Simulation summary

[r2SCAN ΔSCF on r2SCAN+rVV10 geometries] clean (111) surface of iridium, surface Ir atom (bonded to 9 Ir, and to 2 C of the adsorbate; 0.2 Å above the adsorbate-free surface's top heavy atom) beside intact adsorbed acetylacetone (enol), areal coverage of 0.98 per square nanometer (remark: its lab check passed, but had no case like this): Ir 4f7/2 XPS peak position on a Fermi-referenced binding-energy scale calibrated with one measured line = 60.66 eV, EB(Ir 4f7/2) − EB(substrate Ir 4f7/2) = -0.14 eV, initial-state Ir 4f7/2 chemical shift referenced to the substrate signal = -0.37 eV, final-state (screening) contribution to the Ir 4f7/2 binding energy shift from the substrate line = 0.23 eV